Computed values

| formula | symmetry | system | functional | result |
|---|---|---|---|---|
| ZnK2Ge2O6 | #20 | - | HSE06 with spin-orbit coupling | difference between the direct and fundamental band gaps (HSE06+SOC) 0.00 eV; HSE06 band gap reduction due to spin-orbit coupling 0.00 eV |
| Hg4MgTe5 | #82 | temperature: 300 | HSE06 | κL along c at 300 K (HSE06, phonon BTE) 0.96 W/m-K |